Computed values

ordered Ga0.5Al0.5As0.5Sb0.5 (R3m, no. 160), Sb_i^{×}, 32-atom cell, chemical potentials of the pure elements by vdW-DF3-opt2 (remark: doubtful: it includes the strain energy of another functional's geometry) → defect formation energy 2.94 eV
MgZnBi, V_Zn^{×} in a sheet, 24-atom cell, chemical potentials of the pure elements by HSE06 (remark: doubtful: it includes the strain energy of another functional's geometry) → defect formation energy -0.38 eV
pyrochlore Lu2Ir2O7, Lu_Ir^{×}, 44-atom cell, chemical potentials of the pure elements by HSE06 (remark: doubtful: it includes the strain energy of another functional's geometry) → defect formation energy -6.40 eV
TiSi2NbC4 (P3m1, no. 156), O_i^{×}, 32-atom cell, chemical potentials of the pure elements by PBEsol → defect formation energy -1.58 eV